crystal & space group & case & functional & remark & result \\
\hline
cubic BAs & F-43m & Zr on B's site, charge +1, Zr relaxed off the site, no free-carrier scattering, 1e20 defects/cm³ & r²SCAN + T-matrix and Boltzmann transport & this method missed its lab check on dopants that give free carriers & average defect scattering rate of 1.5 THz phonons from the force-constant difference alone 0.72 ns⁻¹; average defect scattering rate of 2 THz phonons from the force-constant difference alone 2.5 ns⁻¹; average defect scattering rate of 3 THz phonons from the force-constant difference alone 20 ns⁻¹; average defect scattering rate of 4 THz phonons from the force-constant difference alone 150 ns⁻¹; average defect scattering rate of 6 THz phonons from the force-constant difference alone 91 ns⁻¹; average defect scattering rate of 8 THz phonons from the force-constant difference alone 89 ns⁻¹ \\
monoclinic HfO$_2$ & P2$_1$/c, #14 & P on the O site (P$_\text{O}$), P relaxed away from the three-coordinate oxygen site, resembling a vacancy–interstitial complex, +5 charge state, 1×10²⁰ defects per cm³, electron–phonon scattering not included & HSE06 (partly with r²SCAN force constants) + T-matrix and Boltzmann transport & the same calculation in r2SCAN missed its lab check on dopants that give free carriers; the defect's scattering is probably a little low; the host's anharmonic force constants fit less well than usual & average defect scattering rate of 1.5 THz phonons from the force-constant difference alone 16 ns⁻¹; average defect scattering rate of 2 THz phonons from the force-constant difference alone 56 ns⁻¹; average defect scattering rate of 3 THz phonons from the force-constant difference alone 140 ns⁻¹; average defect scattering rate of 4 THz phonons from the force-constant difference alone 160 ns⁻¹; average defect scattering rate of 6 THz phonons from the force-constant difference alone 190 ns⁻¹; average defect scattering rate of 8 THz phonons from the force-constant difference alone 210 ns⁻¹ \\
B4 ZnO & - & Sc on the Zn site (Sc$_\text{Zn}$), net charge +1 per defect, number density 1 x 10^20/cm^3, scattering by free charge carriers excluded & PBEsol (partly with r²SCAN force constants) + T-matrix and Boltzmann transport & the same calculation in r2SCAN missed its lab check on dopants that give free carriers; the defect's scattering is probably a little low; the longest shear waves are probably too slow & average defect scattering rate of 0.5 THz phonons from the force-constant difference alone 0.036 ns⁻¹; average defect scattering rate of 1 THz phonons from the force-constant difference alone 0.37 ns⁻¹ \\
zinc-blende GaAs & F-43m & Gd on Ga's site, neutral, 1e20 defects/cm³ & r²SCAN + T-matrix and Boltzmann transport & this method missed its lab check & average defect scattering rate of 0.5 THz phonons from the force-constant difference alone 0.19 ns⁻¹; average defect scattering rate of 1 THz phonons from the force-constant difference alone 5.4 ns⁻¹; average defect scattering rate of 1.5 THz phonons from the force-constant difference alone 200 ns⁻¹; average defect scattering rate of 2 THz phonons from the force-constant difference alone 110 ns⁻¹; average defect scattering rate of 3 THz phonons from the force-constant difference alone 48 ns⁻¹; average defect scattering rate of 4 THz phonons from the force-constant difference alone 4.3 ns⁻¹ \\